At the PBEsol level, rhombohedral ordered Cd₀.₂Zn₀.₈Te (R3m) (remark: without LO-TO splitting) shows a highest Γ-point phonon frequency of 196 1/cm.

At the LDA level, monoclinic Zr₃TeS₃Se₂ (Cm) shows a theoretical bandgap of 0.00 eV.

According to EAM (force field), WCo2Ni (I4/mmm) (remark: doubtful: it relaxed to a cell whose proportions differ from the given one's by over 8%) has a softest optical mode frequency at q = 0 (negative if unstable) of 126.6 1/cm.

At the r²SCAN level, tetragonal Zr₂Ti₂GeSi (P4mm) (+1% biaxial strain in the (001) plane) shows a softest optical mode frequency at q = 0 (negative if unstable) of 129.4 1/cm.

According to r²SCAN, orthorhombic Ti₃Pb (Cmcm) has a density of 7.923 g cm⁻³, a mean distance to the closest neighbouring atom of 2.825 Å, a length of lattice vector a of 5.799 Å, a unit-cell parameter b of 10.60 Å, a c-axis length of 4.785 Å and a mean Pb–neighbor distance (12 nearest neighbors) of 2.980 Å.

At the PBEsol level, cubic MgRhZnGa (F4̄3m) shows an enthalpy of formation of -0.30 eV/atom.

At the r²SCAN level, rhombohedral InGa₂BP₄ (R3m) (remark: without LO-TO splitting) shows a highest Γ-point phonon frequency of 725 1/cm.

At the HISS level, cubic EuAg₅ (F4̄3m) shows a N(E) within ~0.2 eV of EF of 0.399 states/eV per atom, a spin polarisation near the Fermi level of 30.90 % and a maximum site-projected spin moment of 7.052 Bohr magnetons.